Calculated properties

According to r2SCAN+U, Mg8V5O16 (space group P-1) has an incompressibility of 150 GPa. At the r²SCAN level, Ti$_{4}$CN$_{3}$ (space group R$\bar{3}$m, rhombohedral) shows an elongation of the equilibrium crystal shape of 1, a flatness of the minimum-surface-energy crystal shape of 1, a fractional area of the dominant set of symmetry-equivalent faces on the Wulff polyhedron of 100 %, an average surface energy of the equilibrium crystal shape of 1.572 J/m2, a formation energy ΔE$_{f}$ for a 5 nm crystallite of -1.579 eV atom⁻¹ and a sphericity of the Wulff shape of 0.81. According to HSE06+D3, VSe$_{7}$F$_{48}$ (space group R$\bar{3}$, rhombohedral) has a formation energy of -1.7 eV atom⁻¹. According to r²SCAN, a dilute Cd solute in Zr6Ga2C (space group P21/c) has an enthalpy of dissolution per Cd atom of 0.35 eV, a Cd solution enthalpy at saturation of 0.74 eV and a Cd solute misfit volume ΔV of 5.6 Å³. According to r²SCAN, a (101) slab of Mn$_{11}$Sn$_{8}$ (space group Pnma, orthorhombic) has a specific surface energy of 0.9 J/m2. According to r²SCAN, Ti$_{3}$Co$_{2}$Ga$_{3}$ (space group P4/mmm, tetragonal) has a crystal density of 6.96 g cm⁻³, an energy relative to the most stable decomposition products of 117 meV per atom, an atomization energy per atom of 4.40 eV atom⁻¹ and a N(E$_{F}$) of 0.60 per eV per atom. At the r²SCAN level, W$_{2}$Ir$_{3}$B$_{5}$ (space group P$\bar{6}$m2, hexagonal) shows an average volume per atom of 11 Å³/atom. According to r²SCAN, MgSnF$_{6}$ (space group R$\bar{3}$, rhombohedral) has an elongation of the equilibrium crystal shape of 1.08, a flatness of the minimum-surface-energy crystal shape of 1, a fractional area of the dominant set of symmetry-equivalent faces on the Wulff polyhedron of 100 %, an average surface energy of the equilibrium crystal shape of 0.48 J/m2, a formation energy ΔE$_{f}$ for a 5 nm crystallite of -3.112 eV atom⁻¹ and a sphericity of the Wulff shape of 0.80.